C-substituted cubic BN (F-43m) ([C] = 2.7×10²¹ cm⁻³, 3.12% of N sites), non-SOC calculation, ordered array of charge-neutral dopants, undoped r2SCAN cell parameters, dopant point group -43m; HSE06 on r2SCAN geometries (remark: this method missed its lab check; another form is close in energy, and other methods may prefer it); theoretical shift in bandgap energy from the undoped to the doped crystal (host-like band edges): -0.342 eV
SiO2(101) (α-cristobalite, 4.9 single silanols/nm²), reaction O-Si(NMe2)3* + H2O → O-Si(NMe2)2(OH)* + HNMe2 (co-reactant's ligand exchange; following O-H* + Si(NMe2)4 → O-Si(NMe2)3* + HNMe2; the grafted Si is bonded to one O of the surface), in-plane supercell area of 1.63 nm²; HSE06-D3(BJ)//r2SCAN+rVV10 with a CCSD(T) cluster correction (remark: not checked against measurements); reactant adsorption energy (negative if bound): -0.67 eV; reaction energy after byproduct desorption, relative to the separated reactants: -0.40 eV; relative energy of the adsorbed product state before desorption (separated reactants = 0): -0.81 eV; energy required to desorb the gaseous product: 0.41 eV
Ni(PF3)2* → Ni(PF3)* + PF3* step on the Ni-terminated (100) facet of δ-Ni2Si, indexed with b < a < c; harmonic transition-state theory on RPBE//rev-vdW-DF2 (remark: no saddle, as the path falls straight to the products); log10 of the rate constant of the forward reaction in s⁻¹ at 200 °C: 11.4; log10 of the rate constant of the forward reaction in s⁻¹ at 300 °C: 11.5; log10 of the rate constant of the forward reaction in s⁻¹ at 400 °C: 11.6; log10(k_rev/s⁻¹) at 300 °C, per site at unit coverages: 1.4
TiN(111), with a full layer of NH in the places of the next N, Zr atom (in C6H18N3Zr; bonded to 3 N, and to 3 N of the surface) of the adsorbed product of the step N-H* + Zr(NMe2)4 → N-Zr(NMe2)3* + HNMe2, coverage 1.08 per nm²; PBEsol ΔSCF on r2SCAN+rVV10 geometries (remark: not checked against measurements; an idealized termination; the product may have lower forms; less sure for a transition metal in a compound); core-level Zr 3d5/2 binding-energy shift (relative to Zr bonded to 4 N in gaseous Zr(NMe2)4, after adding the adsorbate-free surface's work function): -2.06 eV
NH2/Ru(10-15) with 1.8 acac nm⁻² preadsorbed, 1.69 nm² cell, acac: acetylacetonate; r2SCAN+rVV10//rev-vdW-DF2 (remark: the same calculation in rev-vdW-DF2 missed its lab check on clean surfaces; the clean surface's cell may differ in width); ΔΔE_ads vs. clean surface (positive = weaker binding): -0.16 eV
glassy GeSe, reaction Ge-Ge + H2S → Ge-SH + H-Ge of one molecule with one Ge-Ge bond, at one 2.5 Å bond picked for a low product and as typical, with the attacked Ge bonded to 3 Se and 1 Ge, and the leaving Ge to 4 Ge at angles of 82°, 107° and 112° to the bond; r2SCAN+rVV10 (remark: a learned potential made the glass); zero-point vibrational energy correction for the pre-reactive complex with respect to the separated molecule and glass: 0.09 eV; ZPE correction to the TS energy (relative to the gas-phase molecule and the empty glass): 0.01 eV; ΔE_ZPE for the reaction (starting from the free gas and the empty glass): 0.05 eV
aq. reaction forming Sc(OH)2(OOH)(H2O) plus Si(OH)4 from H2O2 plus Si(OH)3(OSc(OH)2(H2O)), undissociated solutes at 1 mol L⁻¹ in pure water, no explicit solvent molecules; ωB97M-V/SMD//B3LYP-D4 (remark: checked against only a few measurements); reaction free energy at 25 °C: 5.2 kJ mol⁻¹; reaction energy (electronic, no ZPE or thermal corrections): 12.5 kJ mol⁻¹
Ni2AuSn4 (space group R-3m); LAK (remark: not checked against measurements); ballistic-limit conductance per cross-sectional area, current crossing the (0001) plane: 0.370 ×10¹⁵ S/m²; ballistic-limit conductance per cross-sectional area, current crossing the (10-10) plane: 0.623 ×10¹⁵ S/m²; ballistic-limit conductance per cross-sectional area, current crossing the (11-20) plane: 0.602 ×10¹⁵ S/m²; ballistic-limit conductance per cross-sectional area, current crossing the (10-11) plane: 0.621 ×10¹⁵ S/m²; ballistic conductance per area, mean over all planes: 0.529 ×10¹⁵ S/m²
zirconium silicate (space group I41/amd), Ir_Si; DD-RSH-CAM (remark: spin-orbit coupling matters here, and is left out; less sure for a partly filled d or f shell); (-3/-4) level relative to the valence band maximum: 6.55 eV; (-3/-4) level's depth below the conduction band minimum: 1.45 eV
PtAl2 (space group Fm-3m), fluorite-type structure, under a constant hydrostatic pressure of 8 GPa, in tension along [100], other stresses relaxed, stress and strain counted from the hydrostatic state; r2SCAN (remark: past the first instability in r2SCAN); smallest Christoffel matrix eigenvalue ρv² over all directions at 10% tensile strain: -21.2 GPa; smallest Christoffel matrix eigenvalue ρv² over all directions at 12.5% tensile strain: -35.7 GPa; smallest Christoffel matrix eigenvalue ρv² over all directions at 20% tensile strain: -55.5 GPa; smallest Christoffel matrix eigenvalue ρv² over all directions at 32.5% tensile strain: -101.4 GPa; smallest Christoffel matrix eigenvalue ρv² over all directions at 50% tensile strain: -33.8 GPa
wurtzite zinc oxide (space group P63mc), Pd_Zn, charge 0, spin 1, about Cs symmetry, nucleus: O with 4 Zn at 1.98 to 2.00 Å, 3.06 Å from the atom with the most spin; HSE06; isotropic ¹⁷O hyperfine constant A_iso: -5.30 MHz; A_dip(¹⁷O) (A∥ = A_iso + 2A_dip): -1.32 MHz; C_Q(¹⁷O): 0.23 MHz; η: 0.20; ∫(ρ↑ − ρ↓) dV over the atom's Voronoi cell: 0.017 electrons; spin-up minus spin-down s occupation in the atom's PAW sphere: 0.001 electrons
carbon (space group Fd-3m), Ni_C, charge -1, spin 3/2, about Td symmetry, nucleus: C with 4 C at 1.52 to 1.54 Å, 5.05 Å from the atom with the most spin, mean of 12 alike; DD-PBE0 on HSE06 geometries; isotropic ¹³C hyperfine coupling constant: 1.16 MHz; b(¹³C) (where A∥ = a + 2b): 0.30 MHz; ∫(ρ↑ − ρ↓) dV over the atom's Voronoi cell: 0.004 electrons
bilayer of MoSiGeN4 (N-Si-N-Mo-N-Ge-N from the bottom) on WSi2N4 in AbBcBbA AcCbCcA stacking, site letters run upward, cations lowercase and anions uppercase, layers constrained to equal in-plane lattice constants; rev-vdW-DF2 (remark: not checked against measurements); stacking energy relative to AbBcBbA BaAcAaB: 79.09 meV per unit cell; interlayer gap Δz between the interfacial atomic planes: 3.476 Å; potential step (top vacuum minus bottom vacuum): -570.2 mV
amorphous Al2O3 film on amorphous InGaZnO4, O atom (bonded to 1 S at 1.61 Å and 2 Ga at 1.96 to 2.05 Å; bonded to the added S; 2.5 Å into the amorphous InGaZnO4 from the interface) at an O vacancy with added S (charge +6; 2.3 Å into the amorphous InGaZnO4 from the interface) in a stack; PBEsol ΔSCF on HSE06 geometries (remark: atoms' shifts narrowly missed their lab check; one small model of the interface; includes a wider rearrangement of the stack; an unsure alignment; atoms move off their sites; the passivant doesn't stay bonded at the defect); XPS binding-energy shift of O 1s from the same atom's defect-free value: 2.75 eV; ΔE_B^initial(O 1s) vs. the same atom without the defect: 2.84 eV; O 1s chemical shift due to final-state effects, relative to the same atom in the defect-free system: -0.09 eV
H-covered Rh(100) at a coverage of 13.9 H atoms/nm², starting from the clean surface, removal of one surface atom as Rh(g), surface area of 1.15 nm² per cell; rev-vdW-DF2//r2SCAN+rVV10 (remark: not checked against measurements; an upper bound; r2SCAN+rVV10's magnetism here may be an artefact); lowest-energy removal cost among the sites examined, any ligands taken off the surface: 7.53 eV
vanadium aluminum carbide (space group P63/mmc), interstitial chlorine diffusion, highest saddle of the (001) in-plane path, coordination of Cl: 3 V, 3 Al, 1 C; r2SCAN; lower vibrational energy ħω of Cl perpendicular to the migration path (host atoms fixed): 41 meV; energy ħω of the higher of the two Cl modes transverse to the diffusion path (frozen lattice): 46 meV
bond-breaking step MoOCl4* → MoCl4* + oxygen adatom on molybdenum (321) with a preadsorbed CH3 density of 7.2 nm⁻², in-plane cell area 1.11 nm²; RPBE//rev-vdW-DF2 (remark: the barrier may be too high, as the path starts above the reactants' lowest state; the layer rearranges into a higher form than its reference, and a lower one may exist; the search may have missed a lower arrangement of the layer; any barrier to entering the layer is left out); transition-state energy referenced to the vapor-phase reactant: 1.58 eV
amorphous Ga-Zn oxide (Ga:Zn = 1:2), Zn atom (bonded to 3 O; to 4 O without the defect; 1.85 Å from the defect) at an O vacancy with one H 3.9 Å away (charge -1; as H on metal; the missing O was bonded to 1 Ga and 3 Zn; the metals nearest to the vacant site are Zn at 1.5 Å, Zn at 1.6 Å, Zn at 1.8 Å, Zn at 2.0 Å and Zn at 3.3 Å); HSE06 on r2SCAN geometries (remark: such values missed their lab check; a learned potential made the glass; metals trap two of the electrons, and in HSE06 such forms are almost never as stable as charge +1; the sign means little, as η is near 1); ⁶⁷Zn C_Q: -20.8 MHz
N transport along the coincidence interface of Ir(111) with TaN(0001) of WC type, Ta-terminated, domain-matched at 16:13 surface unit cells, 13.9° twist, TaN carrying strains of 2.7% and 2.7%; r2SCAN (remark: this method missed its lab check; an idealized interface); barrier to interstitial diffusion of N along [-101]: 1.86 eV; barrier to interstitial diffusion of N along [1-21]: 1.86 eV
the aqueous cleavage of the Si-O bond of SiF2-O in the ring SiF2O(SiH2O) (a cluster model of strained SiO2) by HF with H3O⁺, 3 further explicit waters, etchant at 1 mol/L, its parts already together, associative path; LC-ωPBE-D3(BJ)/SMD//B3LYP-D4 (remark: this method missed its lab check; rough, as its top isn't a saddle); largest free energy barrier at 25 °C measured from the reactants or any preceding minimum: 37.6 kJ mol⁻¹; common logarithm of the transition-state theory (TST) rate per bond per second with 1 molar pre-associated etchant at 25 °C: 6.2
Hf0.5Zr0.5O2 (polar orthorhombic Pca2₁) doped with Pr on 6.25% of the cation sublattice and charge-balanced by vacancies on 1.56% of O sites, zero stress, single Hf15Zr15Pr2O63 SQS, lowest-energy unconstrained switching path found, 32 f.u. reversed; LDA (remark: not checked against measurements); polarization switching barrier: 41.0 meV per formula unit
bare (110)-oriented GaP substrate, etch step *Ga + *PH2 + HF(g) → *Ga-F + PH3(g) (HF turning PH2 into PH3; once the site has reacted with 2 HF), simulation cell of 1.25 nm²; r2SCAN+rVV10 (remark: not checked against measurements); reactant adsorption energy (negative if bound): -0.71 eV; reaction energy ΔE_r (free reactants → free products): 0.39 eV; overall reaction energy at the best site identified (reactants and products both separated): 0.19 eV; relative energy of the adsorbed product state (separated reactants = 0): -0.73 eV
4H-silicon carbide (space group P63mc), (F_i + Si_C) complex, 4H polytype, charge 0, spin 1/2, on the hexagonal site of C, about Cs symmetry, nucleus: Si with 1 F at 1.90 Å and 4 Si at 2.18 to 2.24 Å, part of the defect and with the most spin; r2SCAN on HSE06 geometries (remark: this charge is never the stable one); ∫(ρ↑ − ρ↓) dV over the atom's Voronoi cell: 0.223 electrons
Hf (space group P63/mmc), Ta migration by the vacancy mechanism, on Hf's site, paired with a vacancy of Hf; optB86b-vdW on r2SCAN geometries (remark: the same calculation in r2SCAN missed its lab check on differences between solutes); diffusion activation energy at the equilibrium vacancy concentration: 3.23 eV; activation energy of diffusion at a fixed vacancy concentration: 0.91 eV
ZrO2 (polar orthorhombic Pca2₁) doped with Mg on 6.25% of the cation sublattice and charge-balanced by vacancies on 3.12% of O sites, ε = 0% (biaxial), (001) film, Zr30Mg2O62 SQS supercell, uniform P reversal along the tetragonal-mediated path; r2SCAN+rVV10 (remark: the polar phase is strongly distorted); mean anion shift relative to the cation sublattice: 0.454 Å; average effective charge carried by an anion during switching: -1.98 e
dissociation of SiH3Cl* into SiH3* and Cl* on the Si-terminated C54 TiSi2(111) surface precovered with 15.4 F atoms/nm², in-plane cell area 1.36 nm²; optB88-vdW//rev-vdW-DF2 (remark: the same calculation in rev-vdW-DF2 missed its lab check on clean surfaces' barriers; the surface itself rearranges; the layer rearranges into a lower form than its reference; the layer has a lower arrangement that the search missed; the barrier may be too high, as the path starts above the reactants' lowest state; counts from the reactant's rearranged layer; the top may be too high, as its layer is in a higher form than the reactant's; may include a further rebuilding of the surface); activation energy from the adsorbed reactant: 1.90 eV
non-crystalline In2O3, O atom (bonded to 3 In; 3.23 Å from the defect) at an O vacancy with one H 2.6 Å away (charge -1; as H on metal; the missing O was bonded to 4 In; the metals nearest to the vacant site are In at 1.8 Å, In at 2.1 Å, In at 2.3 Å, In at 3.0 Å and In at 3.9 Å); LAK on r2SCAN geometries (remark: such values missed their lab check; a learned potential made the glass; it may ionize in a larger cell; metals trap two of the electrons, and in HSE06 such forms are almost never as stable as charge +1); ¹⁷O NMR quadrupolar coupling parameter C_Q: 3.50 MHz
fourth transition state in the aqueous cleavage of the Ta-O bond of TaO(OH)2-OTaO(OH)2 (a cluster model of Ta2O5) by oxalic acid, 3 further explicit waters, etchant at 1 mol/L, a path on which the metal first binds the new group; at this point: Ta-O breaks; ωB97M-V/SMD//B3LYP-D4; Wiberg bond index of the Ta–O bond to the leaving group: 0.04; IAO partial charge of the central Ta: 1.96 e; charge of the departing O atom in the intrinsic atomic orbital basis: -0.78 e
polar orthorhombic (Pca21) Hf0.75Zr0.25O2 with Ge on 3.12% of the cation sites, stress-free, one quasi-random Hf23Zr8GeO64 cell, single domain, axis 1 the long one and 3 along the polarization as counted from fluorite; HSE06 (remark: not checked against measurements); piezo coefficient d33: -1.8 pm/V; piezo coefficient d31: -6.1 pm/V; piezo coefficient d32: -1.4 pm/V; piezo coefficient d15: -6.0 pm/V; piezo coefficient d24: 6.8 pm/V; d33,f with in-plane substrate clamping, along c: -3.66 pm/V
InSb:Sn (F-43m, N_Sn = 4.5×10²⁰ cm⁻³, 3.12% of Sb sites), periodic dopant array, charge state q = 0, cell fixed to the undoped r2SCAN+rVV10 lattice, no SOC; r2SCAN (remark: the same calculation in HSE06 missed its lab check); absorption-edge blueshift: 0.372 eV; m*_opt (holes): 0.372 m₀; unscreened plasma frequency: 1.29 eV
gaseous AlH(NEtMe), name: (ethylmethylamido)hydridoaluminium; binary-encounter-Bethe (BEB) theory on G0W0 levels//ωB97X-D3(BJ) (remark: not checked against measurements); electron-impact total ionization cross section (TICS) at 8 eV: 0.0601 Å²; electron-impact total ionization cross section (TICS) at 10 eV: 0.685 Å²; electron-impact total ionization cross section (TICS) at 12 eV: 1.43 Å²; electron-impact total ionization cross section (TICS) at 15 eV: 3.19 Å²; electron-impact total ionization cross section (TICS) at 20 eV: 6.72 Å²; electron-impact total ionization cross section (TICS) at 30 eV: 11.5 Å²
ordered Mg0.75Cd0.25Te (space group P-43m), Re_Cd, alloy with ordered site occupancies; r2SCAN+rVV10 with HSE06 band edges (remark: spin-orbit coupling matters here, and is left out; less sure for a partly filled d or f shell; a charge may not be stable; an unsure finite-size correction; the host's gap may be too narrow); (+3/+2) level relative to the valence band maximum: 0.07 eV; (+3/+2) level's depth below the conduction band minimum: 2.68 eV